crystal  symmetry  method  result
monoclinic Au7Cu2Ga2  C2/m, No. 12  r²SCAN  minimum Cu–Ga interatomic distance 2.53 Å; minimum Au–Ga interatomic distance 2.61 Å
orthorhombic rhodium vanadate  Pnc2, No. 30  r²SCAN shifted to the HSE06 gap  computed optical absorption onset relative to E_g 0.44 eV; direct absorption onset at α = 10 μm⁻¹ 1.90 eV; absorption coefficient at 589 nm from direct transitions 23 per μm; η_max of an ideal 0.5 μm thick solar cell (direct transitions only) 19.2 %
ZrMn2Al5  I4/mmm  r²SCAN  average interband dielectric loss factor ε″ over the 800–2500 nm band 33
BaAg3Se3  P63/m  r²SCAN+rVV10  ΔE_f -0.66 eV atom⁻¹